Simulation summary

1. a-Al<sub>2</sub>O<sub>3</sub> (7.2 OH/nm²), reaction O-[C8H11O2Si]* + MoCl5 → O-MoCl4* + [C8H11O2Si]Cl at a full inhibitor layer of trimethoxy(phenyl)silane (bound by SiPh(OMe)3 + H* → SiC8H11O2* + CH4O; 1.8 per nm²), less one molecule per cell,, cell footprint 1.11 nm², gas pressure set to 10 Pa: transition-state theory on r2SCAN+rVV10 (remark: not checked against measurements; an unconfirmed saddle; one patch of a glass that a learned potential made; the slab has a lower form; with estimated vibrations) log10 of the net rate per site in s⁻¹, ignoring competing reactions (250 °C) 0.8, log10 of the net rate per site in s⁻¹, ignoring competing reactions (400 °C) 1.9, log10 of the net rate per site in s⁻¹, ignoring competing reactions (550 °C) 1.4
2. bare TiN(100), reaction Mo(MeCp)(CO)2(NO) → O* + C8H7MoNO2* (Mo(MeCp)(CO)2(NO) = dicarbonyl(methylcyclopentadienyl)(nitrosyl)molybdenum) at a full inhibitor layer of aniline (bound by aniline → C6H6N* + ½ H2; 4.5 per nm²), 1.78 nm² cell: rev-vdW-DF2//r2SCAN+rVV10 (remark: not checked against measurements; from a constrained structure, not a true saddle; its electronic state is in doubt) activation barrier (from the adsorbed state) 4.00 eV